Calculated properties

1. Si at the [0001] Σ13 (31-40) symmetric tilt grain boundary in hcp Ru, X_Ru substitutional at the GB, distance to GB plane 3.0 Å, one X atom per 0.83 nm²: r2SCAN meta-GGA (remark: this method missed its lab check) ΔE_seg (bulk Ru substitutional reference, negative = exothermic segregation) -0.27 eV